Simulation summary

tetragonal Cd2GeSiP4 in I-4, tetragonal
functional: r²SCAN
density: 4.27 g/cm³
energy above competing phases: 0 meV/atom
cohesive energy: 3.26 eV/atom

CuAlTe2 in Pna21
functional: r²SCAN
formation energy: -0.4 eV/atom

orthorhombic La-Pr-Ni-Ru compound LaPrNi8Ru2 in Pmm2, orthorhombic, (001) surface plane
functional: r²SCAN
surface energy: 1.6 J/m2

Ruddlesden-Popper Sr2TiO4
functional: a search for surface states (r2SCAN)
calculated reach of empty surface states into the gap: 0.11 eV
calculated reach of filled surface states into the gap: 0.00 eV
calculated part of the gap that surface states fill: 0.11 eV

Sn3GeS8 in R-3m
functional: HSE
calculated band gap: 1.6 eV

K27NaLi4Si32 in R3
functional: r²SCAN
formation energy: -0.2 eV/atom

2H-VSe2 in P6_3/mmc, hexagonal
functional: rev-vdW-DF2
volume: 20 Å³/atom

rhombohedral lead oxide (Pb2O3) in R3c, rhombohedral
functional: r2SCAN+rVV10
shear modulus: 41 GPa
Young's modulus: 109 GPa

orthorhombic Cu2ZnSnSe2S2 in Fmm2, orthorhombic
functional: HSE
calculated band gap: 0.8 eV

cubic VBO4 in P-43n, cubic
functional: r2SCAN+U
calculated band gap: 3.3 eV

rhombohedral lithium tantalum oxide (Li7TaO6) in R3, rhombohedral
functional: r²SCAN
density: 4.21 g/cm³
energy above competing phases: 36 meV/atom
cohesive energy: 4.94 eV/atom

monoclinic molybdenum nitride (Mo36N19) in C2/m, monoclinic
functional: r²SCAN
magnetic moment: 0.0 μB/atom

orthorhombic iron indium chromium oxide (FeIn2CrO6) in Ibca, orthorhombic
functional: HSE
formation energy: -1.8 eV/atom

monoclinic iron chromium oxide (Fe2Cr4O15) in C2, monoclinic, (201) surface plane
functional: r2SCAN+U+rVV10
surface energy: 0.2 J/m2

monoclinic vanadium manganese silicide (V3Mn5Si16) in P2_1/m, monoclinic
functional: r²SCAN
remark: the magnetic order is undecided
largest atomic moment: 1.30 μB
magnetisation: 0.08 T
size of the spin polarisation at Fermi level: 74 %
lead of parallel spins over the best other order: 3 meV per magnetic atom

Al4Ge3O12 in C2/c
functional: r²SCAN
bulk modulus: 157 GPa

tetragonal scandium nickel antimonide (Sc5Ni2Sb) in I4/mcm, tetragonal
functional: r²SCAN
mean energy of a set of vacancies: 1.22 eV

KSr2YPtZn3 in P-6m2
functional: r2SCAN+rVV10
density: 4.44 g/cm³
energy above competing phases: 44 meV/atom
cohesive energy: 2.98 eV/atom
states at Fermi level: 0.62 per eV per atom

orthorhombic barium scandium iridium oxide (Ba2ScIrO3) in Cmcm, orthorhombic
functional: r²SCAN
magnetic moment: 0.0 μB/atom

cubic lithium tantalum copper phosphide (Li4TaCu3P4) in P-43m, cubic
functional: a learned potential, on slabs that it relaxed and DFT didn't
mean surface energy of the equilibrium shape, from slabs that a learned potential relaxed and DFT didn't: 1.05 J/m²
share of the equilibrium shape on its main form of face, from slabs that a learned potential relaxed and DFT didn't: 72 %
flatness of the equilibrium shape, from slabs that a learned potential relaxed and DFT didn't: 1
elongation of the equilibrium shape, from slabs that a learned potential relaxed and DFT didn't: 1
sphericity of the equilibrium shape, from slabs that a learned potential relaxed and DFT didn't: 0.92

orthorhombic NaCuSnTeSe in Pnma, orthorhombic
functional: r²SCAN
density: 5.36 g/cm³
energy above competing phases: 64 meV/atom
cohesive energy: 3.12 eV/atom

tetragonal magnesium cadmium sulfide (Mg4CdS5) in I4/m, tetragonal
functional: HSE06+D3
volume: 17 Å³/atom

Nb14Sn3Bi2 in P4mm
functional: r2SCAN+rVV10
magnetic moment: 0.0 μB/atom

rhombohedral Li3Hf7Ir7Cu3Ga3Sb4 in R3, rhombohedral
functional: r²SCAN
magnetic moment: 0.0 μB/atom